## AlEt3 adsorbed on α-cristobalite SiO2(101) with 4.9 Si-CH3 per nm², adsorbed as the whole molecule, 0.61 per square nanometre
RPBE-D3//r2SCAN+rVV10 results
remark: not checked against measurements; counts from the monomer, though the vapour can be largely dimers
adsorption energy (negative if bound): -0.61 eV